Calculated properties

HfZrZnAg (P4mm), on the lattice of HfZrAuAg | optB86b-vdW | density of states within about 0.2 eV of the Fermi level: 0.399 states/eV per atom | mean Fermi velocity: 4.822 10⁵ m/s
tetragonal GaAuHf$_4$ (I422, No. 97) | AM05 | density of states within about 0.2 eV of the Fermi level: 1.153 states/eV per atom
orthorhombic Ir$_2$MoTi$_3$ (Cmmm, No. 65), (001) in-plane biaxial strain of +1% | HSE | density of states within about 0.2 eV of the Fermi level: 0.171 states/eV per atom | energy relative to the unstrained cell: 4.652 meV/atom | mean in-plane stress, positive in tension: 4.946 GPa
hexagonal SnRh (P6$_3$/mmc, No. 194) | r²SCAN | density of states within about 0.2 eV of the Fermi level: 0.350 states/eV per atom
orthorhombic Al$_4$CuPtTi$_2$ (Amm2, No. 38) | HSE | density of states within about 0.2 eV of the Fermi level: 0.464 states/eV per atom
trigonal TiSn$_2$Te$_6$ (P$\bar{3}$m1, No. 164) | BEEF-vdW | density of states within about 0.2 eV of the Fermi level: 0.542 states/eV per atom
orthorhombic AlYB (Cmcm, No. 63), in the YAlC lattice | r2SCAN+D3(BJ) | density of states within about 0.2 eV of the Fermi level: 0.563 states/eV per atom
orthorhombic Sn$_2$Ge$_5$C (Cmm2, No. 35), (100) in-plane biaxial strain of -0.8% | rSCAN | density of states within about 0.2 eV of the Fermi level: 0.095 states/eV per atom
trigonal Ga$_3$Cu$_2$ (P$\bar{3}$m1, No. 164), under uniaxial strain of +0.75% in the [0001] direction | GGA-PBEsol | density of states within about 0.2 eV of the Fermi level: 0.376 states/eV per atom | energy relative to the unstrained cell: 0.400 meV/atom | uniaxial stress, positive in tension: 0.962 GPa
monoclinic Mo$_5$NbZr$_2$ (C2/m, No. 12), in the Ti$_2$NbMo$_5$ lattice | GGA-PBEsol | density of states within about 0.2 eV of the Fermi level: 0.785 states/eV per atom
rhombohedral BiIn$_2$Te (R$\bar{3}$m, No. 166) | GGA-PBEsol | density of states within about 0.2 eV of the Fermi level: 0.390 states/eV per atom | mean Fermi velocity: 9.654 10⁵ m/s | shear modulus (Hill average): 20.20 GPa | Young's modulus (Hill average): 53.34 GPa | elastic constant C11: 74.46 GPa | elastic constant C12: 33.01 GPa
epsilon-Ag3Sn (Pmmn), -1.5% uniaxial strain along [010] | rev-vdW-DF2 (remark: doubtful) | density of states within about 0.2 eV of the Fermi level: 0.271 states/eV per atom